Computed values

rhombohedral BiInGa2O6 in R3 | GGA-PBEsol | hole conductivity effective mass (directional harmonic mean) 1.801 m_e
NbCrN in P4/nmm | r²SCAN | wavenumber of the lowest-lying optical phonon at the Brillouin zone centre (negative if imaginary) 142.0 cm^-1
orthorhombic FeCoPtNi in Pmmm, -2.4% biaxial strain in the (010) plane | EAM (force field) | mean atomic volume 12 A^3/atom
orthorhombic TiSi2O6 in C222 | GGA-PBE | mean atomic volume 16 A^3/atom